Q: What does HSE06 hybrid DFT give for Ag substituting for Cu in stannite Cu2CdGeSe4 [I-42m] (1 in 8)?
A: The energy of substitution is 0.35 eV.

Q: What does DFT (PBEsol) give for a (10-10) film of AgTl2VCl6 (about 12 Å thick (on the ordered crystal's own axes), with I for the outermost Cl)?
A: The average nearest-neighbor distance is 2.582 Å, the height difference Δz between the highest and lowest atoms is 10.63 Å and the minimum distance d<sub>min</sub> from a substitution site to any atom in the rest of the slab is 2.747 Å.